Calculated properties

* LiSc2NbO6 (R3): r²SCAN+rVV10 (remark: doubtful) hole mass (harmonic mean over directions) 5.115 m_e